HSE06 run on ZB GaAs, Ir-on-Ga substitution, in its lowest form at each charge (remark: the spin is unsure) finished: thermodynamic transition level ε(0/-1) relative to the valence band maximum at a hydrostatic volumetric strain of -1.5% = 0.842 eV, thermodynamic transition level ε(0/-1) relative to the valence band maximum at a hydrostatic volumetric strain of +1.5% = 0.820 eV, ε(0/-1) − E_VBM at -2% (001) biaxial strain, lowest-energy orientation = 0.838 eV, ε(0/-1) − E_VBM at +2% (001) biaxial strain, lowest-energy orientation = 0.804 eV, (0/-1) charge transition level above the VBM at -1% strain under uniaxial stress along [110], most favorable defect orientation = 0.806 eV, (0/-1) charge transition level above the VBM at +1% strain under uniaxial stress along [110], most favorable defect orientation = 0.825 eV
r2SCAN+rVV10 run on Na2Si2O5 in the amorphous state, one H2O molecule, at one cell's bottleneck, in a ring of 4 Na, 2 Si and 6 O atoms, centred 1.94 Å from the nearest atom of the undisturbed glass, closest contact H to O 1.48 Å, at the transition state (remark: a learned potential made the glass; bonds of the glass change; for the intact gas, which may also react with the glass; one of the path's saddles is unconfirmed, so the barrier may be too low; a lower path may be missing) finished: highest harmonic frequency of the guest (host atoms fixed) = 3730 cm^-1, 2nd highest harmonic vibrational wavenumber of the guest in the rigid glass = 2620 cm^-1, 3rd highest harmonic normal-mode frequency of the gas species with the glass network fixed = 1690 cm^-1, harmonic vibrational frequency of the guest's 4th highest mode with the glass atoms frozen = 1150 cm^-1, harmonic vibrational frequency of the guest's 5th highest mode with the glass atoms frozen = 720 cm^-1, harmonic vibrational frequency of the guest's 6th highest mode with the glass atoms frozen = 500 cm^-1
r2SCAN+rVV10 run on (0001) face of alpha-quartz SiO2 bearing 9.7 fluorine atoms per square nanometer, etch step (*O)SiF3 + CHF3(g) → *OCHF2 + SiF4(g) (CHF3 breaking the last Si-O back bond; once the site has reacted with 1 HF), 1.44 nm² cell finished: ΔZPE of reaction (isolated reactants to isolated products) = 0.01 eV
r2SCAN-D4/SMD//B3LYP-D4 run on wet-etch step in which HF2⁻(aq) cleaves the Si-Si bond of SiH3-SiH3 (cluster model of Si), 1 further explicit water, etchant at 1 mol/L, associative path (remark: this method missed its lab check; with so few waters the separated reactants lie too high, so the etchant seems too reactive) finished: Gibbs free energy of association of the separated reactants into the reactant complex at 25 °C = 30.0 kJ/mol, free energy ΔG of the reaction intermediate referenced to infinitely separated reactants (adduct, 25 °C) = 59.3 kJ/mol, Gibbs free energy of TS2 (Si–Si cleavage with 2 H transfers) relative to the separated reactants at 25 °C = 87.0 kJ/mol, free energy of the product complex with respect to the isolated reactants at 25 °C = -70.5 kJ/mol
PBEsol on rescaled r2SCAN geometries run on Pt2Si in I4/mmm, isolated 3.08 nm thick (001) slab, 21 atomic layers, both faces Si-terminated, 300 K, current along [110] (remark: not checked against measurements) finished: ballistic conductance per unit width G/W = 14.7 G₀/nm, specific ballistic conductance G_b/A = 0.372 ×10¹⁵ S/m², specific ballistic conductance (G/A) divided by its bulk value = 0.687, ratio of electrical conductivity to that of the bulk for a common constant relaxation time = 0.521
a collision-limit estimate on CCSD(T)//PBE0-D3(BJ) run on gas-phase reaction BMe2(SiCl3) → BMe2 + SiCl3 (remark: not checked against measurements) finished: log10 of the upper-bound first-order rate constant (s⁻¹) in the high-pressure limit at 200 °C = -21.9, log10 of the upper-bound first-order rate constant (s⁻¹) in the high-pressure limit at 300 °C = -14.6, log10 of the upper-bound first-order rate constant (s⁻¹) in the high-pressure limit at 400 °C = -9.6
HSE06 on r2SCAN geometries run on low-density non-crystalline InGaZnO4 (mass density 4.75 g/cm³), O atom (bonded to 1 In, 1 Ga and 1 Zn; 3.84 Å from the defect) at an O vacancy holding one H (charge -1; as H on metal; the missing O was bonded to 2 In, 1 Ga and 1 Zn; nearest metals In at 1.7 Å, Ga at 2.0 Å, In at 2.4 Å, Zn at 2.7 Å and Zn at 3.4 Å) (remark: such values missed their lab check; a learned potential made the glass; it may ionize in a larger cell; metals trap two of the electrons, and in HSE06 such forms are almost never as stable as charge +1) finished: ¹⁷O quadrupole coupling C_Q (eQV_zz/h) = 4.92 MHz
HSE06 run on interstitial H near the interface of SiO2 on the polar faces of Al0.25Ga0.75N, 2.4 Å into the amorphous SiO2 from interface 1, the metal face, (0001), of Al0.25Ga0.75N against SiO2, bonded to 1 O at charge +1, bonded to 1 Al + 1 Si at charge -1, Fermi level at the VBM of Al0.25Ga0.75N, against H2 molecules (remark: one site in one model; its depth differs with its charge; not checked against measurements) finished: defect formation energy E_f for q = -1 = 2.99 eV
LAK on r2SCAN geometries run on amorphous InGaO_x (In/Ga = 2/1), In atom (bonded to 5 O; to 6 O without the defect; 2.24 Å from the defect) at an O vacancy (charge 0; the missing O was bonded to 3 In; nearest metals In at 1.7 Å, In at 2.0 Å, In at 2.2 Å, In at 3.2 Å and In at 3.3 Å) (remark: such values missed their lab check, which had only other elements; a learned potential made the glass; the sign means little, as η is near 1) finished: indium-115 quadrupolar coupling C_Q = -222 MHz
LC-ωPBE-D3(BJ)/SMD//B3LYP-D4 run on aqueous Zr-O scission with HF as the etching species (Zr(OH)2F-OZr(OH)3 cluster for ZrO2), 3 further explicit waters, etchant at 1 mol/L, a path on which the metal first binds the new group (remark: this method missed its lab check; includes the metal's uptake of water; the metal may hold too few waters; forms with a further bridge, which can be much lower, were left out) finished: ΔG of TS1 for Zr-F bond formation at 25 °C with respect to the separate reactants = -54.1 kJ/mol, G(first intermediate) − G(separated reactants) at 25 °C (intermediate with the bond intact and a new non-water group on the metal) = -122.9 kJ/mol, ΔG(separated reactants → TS2) at 25 °C with 2 H transfers in TS2 = -72.0 kJ/mol, ΔG of the second intermediate vs. separated reactants (bond intact, new ligand other than H2O on the metal, 25 °C) = -130.3 kJ/mol, ΔG‡ for Zr-O bond cleavage via TS3 measured from the separated reactants at 25 °C = -80.7 kJ/mol
r2SCAN ΔSCF on r2SCAN+rVV10 geometries run on hydroxylated m-ZrO2(-111) at a bridging OH coverage of 4.5 nm⁻², C atom (bonded to 3 H and C) of intact adsorbed BuPO3H2, coverage 0.75 per nm² (remark: its lab check passed, but had no case like this; at best metastable, as a reacted form is lower) finished: BE(C 1s) relative to E_vac of the surface prior to adsorption (single-line experimental calibration) = 290.11 eV
HSE06//r2SCAN+rVV10 run on initially bare tetragonal SrTiO3(001), SrO-ended, after replacing 9.9 O per nm² by S, reaction O(surface) + H2S(g) → S(surface) + H2O(g), 1.21 nm² cell (remark: not checked against measurements; the slab may be too thin; this coverage is unstable against its neighbours, or a lower structure was missed) finished: average reaction energy from zero to this coverage = 0.08 eV, interval-averaged reaction energy (coverage from 7.4/nm² to the current coverage) = 1.26 eV
r2SCAN run on Y-substituted InSb (F-43m, 3.12% Y occupancy on the In site, 4.5×10²⁰ cm⁻³), periodic array of neutral dopants, at the undoped r2SCAN+rVV10 lattice, no spin-orbit coupling (remark: not checked against measurements) finished: average energy above the valence band maximum of the Y d level in the conduction band = 1.58 eV, bottom of the Y d level in the conduction band, measured from the valence band maximum = 1.40 eV, E_max(Y d level in CB) − E_v = 1.75 eV, electron filling of the yttrium d level resonant with the conduction band = 0.0 %, degree of localisation on Y of the Y d level in the conduction band = 33 %
optB88-vdW//rev-vdW-DF2 run on the reaction Co(CH2CHCH2)(CO)3* → Co(CH2CHCH)(CO)3* + H* on Si-terminated CoSi2(111) precovered with 8.1 Cl per nm², 1.49 nm² cell (remark: the same calculation in rev-vdW-DF2 missed its lab check on clean surfaces' barriers; the surface itself rearranges; the barrier may be too high, as the path starts above the reactants' lowest state; the layer rearranges into a higher form than its reference, and a lower one may exist) finished: activation barrier relative to the adsorbed reactant = 2.01 eV
PBEsol run on bare Ru(0001), band of the skeletal bend at CH bonded to two C and N (mixed with the rock of CH3 bonded to C; the 2nd highest in wavenumber of 3 such; one mode per cell) at the reacting site after the step SiH3(NiPr2) → SiH3* + NiPr2*, 1.0 nm² cell (remark: not checked against measurements; the product may have lower forms) finished: IR intensity per cell from the dynamic dipole normal to the surface = 0.0 km/mol
HSE06 (partly with r2SCAN force constants) + T-matrix and Boltzmann transport run on wurtzite AlN in P63mc, Ti on Al's site, charge -1, 2 unpaired electrons, no free-carrier scattering, 1e20 defects/cm³, averaged over directions (remark: the same calculation in r2SCAN missed its lab check on dopants that give free carriers; the defect's scattering is probably a little low; leaves out scattering by the defect's spin or reorientation) finished: lattice thermal conductivity κ_L at room temperature for a boundary mean free path of 20 nm = 28.8 W/(m·K), lattice thermal conductivity κ_L at room temperature for a boundary mean free path of 100 nm = 58.9 W/(m·K), lattice thermal conductivity κ_L at room temperature for a boundary mean free path of 1000 nm = 95.1 W/(m·K)
r2SCAN run on In2O3 in the amorphous state, O atom (bonded to 3 In; 2.84 Å from the defect) at an O vacancy holding two H (charge 0; as two H on metals; the missing O was bonded to 4 In; nearest metals In at 2.0 Å, In at 2.2 Å, In at 2.3 Å, In at 2.4 Å and In at 3.3 Å) (remark: not checked against measurements; a learned potential made the glass; with the core hole its sign may differ) finished: O 1s binding energy shift without final-state effects, relative to the O average in the defect-free film = -0.27 eV, initial-state O 1s core-level binding energy shift relative to the same atom in the defect-free structure = 0.16 eV
LAK on r2SCAN geometries run on Cd-substituted AlP (F-43m, 3.12% Cd occupancy on the Al site, 7.6×10²⁰ cm⁻³), periodic array of neutral dopants, at the undoped r2SCAN lattice, no spin-orbit coupling (remark: not checked against measurements; its carriers are neither clearly free nor bound; the valence band edge is ill-defined) finished: computed in-gap impurity band centroid above the valence band edge = 0.07 eV, computed lower edge of the impurity band (IB) in the bandgap relative to E_V = -0.03 eV, computed upper edge of the in-gap impurity band relative to the VBM = 0.18 eV, occupancy of the in-gap impurity band = 67 %, weight of the in-gap impurity states on the Cd site = 9 %, degree of localisation of the in-gap impurity band on the atoms neighbouring Cd = 34 %
LAK on r2SCAN geometries run on amorphous InZnO_x (In/Zn = 5/1), O atom (bonded to 3 In at 2.10 to 2.15 Å), defect-free, quenched sample 7 (remark: such values missed their lab check; a learned potential made the glass) finished: ¹⁷O quadrupole coupling C_Q (eQV_zz/h) = 2.56 MHz
PBEsol ΔSCF on r2SCAN geometries run on 4H-SiC in P63mc, Ti-on-Si substitution neighboring an Al-on-Si substitution, 4H polytype, charge -1, on the Si site with 4 C at 1.89 to 1.90 Å and the Si site with 4 C at 1.88 to 1.89 Å, atom: C with 2 Si at 1.84 Å, 1 Ti at 1.97 Å and 1 Al at 1.98 Å, 2.0 Å from the defect (remark: such values missed their lab check) finished: C 1s binding energy shift with respect to the corresponding site in the pristine bulk = -1.30 eV, ΔE_B(C 1s) relative to the perfect-crystal C site average = -1.27 eV
HISS run on interstitial hydrogen close to the interface between Al2SiO5 and GaN(0001), 2.8 Å into the amorphous Al2SiO5 from interface 2, the N face, (000-1), of GaN against Al2SiO5, bonded to 1 O at charge +1, bonded to 1 Al at charge -1 (remark: one site in one model; its depth differs with its charge; the same calculation in HSE06 missed its lab check) finished: (+1/-1) charge transition level above the VBM of GaN = 3.22 eV
r2SCAN+rVV10 run on cubic zinc blende Zn0.67Mg0.33O with Se replacing 4.17% of the anions, stress-free, one quasi-random Zn32Mg16O46Se2 cell (remark: not checked against measurements) finished: a-axis lattice constant = 4.584 angstrom
r2SCAN with a full core hole run on amorphous In-Zn oxide (In:Zn = 1:5), O atom (of a hydroxyl; neighbours Zn at 1.97 Å (which has 4 O), Zn at 2.01 Å (4 O), Zn at 2.02 Å (4 O); H at 1.032 Å; 1.03 Å from the defect) at interstitial H (charge +1; as a hydroxyl; nearest metals Zn at 2.3 Å, Zn at 2.3 Å, Zn at 2.6 Å, Zn at 2.6 Å and Zn at 2.7 Å), 1 eV broadening, energy scale calibrated to ZnO's measured peak (remark: such values missed their lab check; a learned potential made the glass) finished: O K-edge XANES onset energy at σ = 0.25 Mb = 533.71 eV, E_centroid (O K-edge XAS, 528–548 eV) = 539.85 eV, energy position of peak 1 of 3 in the O K-edge X-ray absorption near-edge structure = 536.4 eV, hν at the 2nd of 3 O K-edge absorption maxima = 538.7 eV, energy of the 3rd of 3 peaks in the O K-edge XAS spectrum = 541.0 eV
optB88-vdW//rev-vdW-DF2 run on reaction Ni(dmap)2* → Ni(dmap)* + dmap* on Al/Ni-terminated NiAl(110) precovered with 7.3 CH3 per nm², 1.64 nm² cell, dmap: 1-dimethylamino-2-propoxide (remark: the same calculation in rev-vdW-DF2 missed its lab check on clean surfaces' barriers; only an estimate, as no saddle converged; DFT didn't follow the whole path) finished: activation barrier relative to the adsorbed reactant = 2.07 eV, apparent activation energy relative to the gas-phase reactant = 0.99 eV